DFT results

amorphous Ge39Si17Se44 was studied in r²SCAN+rVV10 (remark: a learned potential made the glass), where its material density equals 4.269 g/cm3, its modulus of elasticity equals 35.4 GPa, its average coordination number Z equals 3.12, its average bond length equals 2.421 Å and its ΔEf equals -0.127 eV atom⁻¹. Within r²SCAN with HSE06's shift, Hf₀.₅₁Sc₀.₂₅La₀.₂₄O₁.₅₅₂N₀.₁₃₅ glass (remark: a learned potential made the glass) is found to have a calculated Tauc optical gap of 4.29 eV and a real part of the refractive index at 633 nm of 2.135. Within r²SCAN with HSE06's shift, 68ZrO₂·17HfO₂·15SiO₂ glass (remark: a learned potential made the glass) is found to have a calculated Tauc optical gap of 5.22 eV and a real part of the refractive index at 633 nm of 2.058. Within r²SCAN with HSE06's shift, Ge₃₁Te₄₈Se₂₁ glass (remark: a learned potential made the glass) is found to have a real part of the refractive index at 1550 nm of 3.721. Within r²SCAN with HSE06's shift, Ge₂₃Sb₁₂Se₆₅ glass (remark: a learned potential made the glass) is found to have a real part of the refractive index at 1550 nm of 2.623. Within r²SCAN with HSE06's shift, Ge₄₄Si₁₄Te₂₄Se₁₈ glass (remark: a learned potential made the glass; this method failed a lab check: Tauc gap, between like materials) is found to have a calculated Tauc optical gap of 0.653 eV. 57SiO₂·26.6Al₂O₃·16.5HfO₂ glass was studied in r²SCAN+rVV10 (remark: a learned potential made the glass), where its material density equals 3.546 g/cm3, its modulus of elasticity equals 97.9 GPa, its average cation CN equals 4.45, its average bond length equals 1.786 Å and its ΔEf equals -3.13 eV atom⁻¹. Within r²SCAN with HSE06's shift, amorphous Hf50Ti25Te25 oxide (remark: a learned potential made the glass) is found to have a calculated Tauc optical gap of 3.97 eV and a real part of the refractive index at 633 nm of 2.175. amorphous Si94Al6 oxynitride with 94% N was studied in r²SCAN with HSE06's shift (remark: a learned potential made the glass), where its calculated Tauc optical gap equals 4.65 eV and its real part of the refractive index at 633 nm equals 2.006. Si₀.₅₄Mg₀.₃B₀.₁₆O₀.₇₄₄N₀.₅₈₄ glass was studied in r²SCAN+rVV10 (remark: a learned potential made the glass), where its average bond length equals 1.793 Å and its ΔEf equals -2.04 eV atom⁻¹. Al₀.₄₆Hf₀.₂₇Y₀.₂₇O₀.₇₁₈N₀.₆₁₁ glass was studied in r²SCAN (remark: a learned potential made the glass), where its zero-frequency dielectric constant equals 17.4. Within r²SCAN with HSE06's shift, amorphous Si44Ge16Te40 (remark: a learned potential made the glass) is found to have a real part of the refractive index at 1550 nm of 3.925. Within r²SCAN with HSE06's shift, Al₀.₄₃Si₀.₃₈Zr₀.₁B₀.₀₉O₁.₃₅₃N₀.₂₅₈ glass (remark: a learned potential made the glass) is found to have a calculated Tauc optical gap of 4.95 eV and a real part of the refractive index at 633 nm of 1.728. amorphous Sn70Al30 oxide was studied in r²SCAN+rVV10 (remark: a learned potential made the glass), where its material density equals 5.814 g/cm3, its modulus of elasticity equals 149 GPa, its average cation CN equals 5.60, its average bond length equals 2.010 Å and its ΔEf equals -2.12 eV atom⁻¹. amorphous Ge40Si7Te39.2Se13.8 was studied in HSE06 (remark: a learned potential made the glass), where its calculated band gap excluding tail states equals 1.46 eV. Within r²SCAN+rVV10, amorphous Si78B22 oxynitride with 39% N (remark: a learned potential made the glass) is found to have a material density of 2.431 g/cm3, a modulus of elasticity of 115 GPa, an average cation CN of 3.76, an average bond length of 1.630 Å and a ΔEf of -2.06 eV atom⁻¹. Within r²SCAN, Ge₂₄As₁₀Sb₈Te₅₈ glass (remark: a learned potential made the glass) is found to have a zero-frequency dielectric constant of 27.9. Within r²SCAN with HSE06's shift, amorphous Si37Ge10Se53 (remark: a learned potential made the glass) is found to have a real part of the refractive index at 1550 nm of 2.531. glassy Co₆₂Y₂₁P₁₇ was studied in r²SCAN (remark: a learned potential made the glass), where its material density equals 6.759 g/cm3, its average coordination number Z equals 11.5, its average bond length equals 2.716 Å and its ΔEf equals -0.341 eV atom⁻¹. amorphous Sn66Zn18Ge16 oxide was studied in r²SCAN with HSE06's shift (remark: a learned potential made the glass), where its real part of the refractive index at 633 nm equals 2.028. Within r²SCAN, 63.9SiO₂·26.5La₂O₃·9.5Al₂O₃ glass (remark: a learned potential made the glass) is found to have a zero-frequency dielectric constant of 11.9. Within r²SCAN with HSE06's shift, amorphous In61Ga17Zn14Ge8 oxide (remark: a learned potential made the glass) is found to have a real part of the refractive index at 633 nm of 2.057. 44.9Nb₂O₅·29TiO₂·10.1SiO₂·15.9TeO₂ glass was studied in r²SCAN+rVV10 (remark: a learned potential made the glass), where its material density equals 4.303 g/cm3, its modulus of elasticity equals 75.1 GPa, its average cation CN equals 5.29, its average bond length equals 1.933 Å and its ΔEf equals -2.75 eV atom⁻¹. glassy Fe₆₄Co₁₈Ta₈B₁₀ was studied in r²SCAN (remark: a learned potential made the glass), where its material density equals 8.861 g/cm3, its average coordination number Z equals 12.5, its average bond length equals 2.552 Å and its ΔEf equals 0.0682 eV atom⁻¹. Within r²SCAN, (SnO₂)₀.₈₃₉(In₂O₃)₀.₀₇₅(ZnO)₀.₀₈₆ glass (remark: a learned potential made the glass) is found to have a zero-frequency dielectric constant of 14.7. Within r²SCAN, amorphous Co59Y21B11Si9 (remark: a learned potential made the glass) is found to have a material density of 6.635 g/cm3, an average coordination number Z of 11.5, an average bond length of 2.679 Å and a ΔEf of -0.139 eV atom⁻¹. Within r²SCAN+rVV10, Sb₄₂Se₅₈ glass (remark: a learned potential made the glass) is found to have a material density of 5.234 g/cm3, a modulus of elasticity of 19.7 GPa, an average coordination number Z of 2.58, an average bond length of 2.655 Å and a ΔEf of -0.179 eV atom⁻¹. Within r²SCAN, amorphous Si50K29Mg21 oxide (remark: a learned potential made the glass) is found to have a zero-frequency dielectric constant of 6.31. B₄₈C₃₇H₁₅ glass (mass density 2.484 g cm⁻³) was studied in r²SCAN+rVV10 (remark: a learned potential made the glass), where its modulus of elasticity equals 358 GPa, its average coordination number Z equals 4.61, its average bond length equals 1.656 Å, its ΔEf equals 0.321 eV atom⁻¹ and its pressure equals 11 GPa. amorphous Zr56Hf44 oxynitride with 20% N was studied in r²SCAN+rVV10 (remark: a learned potential made the glass), where its material density equals 7.502 g/cm3, its modulus of elasticity equals 152 GPa, its average cation CN equals 6.34, its average bond length equals 2.143 Å and its ΔEf equals -3.26 eV atom⁻¹. 47.2In₂O₃·42.5ZnO·10.2Ga₂O₃ glass was studied in r²SCAN+rVV10 (remark: a learned potential made the glass), where its material density equals 6.372 g/cm3, its modulus of elasticity equals 106 GPa, its average cation CN equals 5.07, its average bond length equals 2.090 Å and its ΔEf equals -1.75 eV atom⁻¹. amorphous Ge24As10Te42Se24 was studied in r²SCAN with HSE06's shift (remark: a learned potential made the glass; this method failed a lab check: Tauc gap, between like materials), where its calculated Tauc optical gap equals 0.902 eV.